DFT results

Task: estimate the DFT-PBEsol result for tetragonal Ba₄SbTe₂I (I4/mmm).
Answer: average volume per atom 42.3 Å3/atom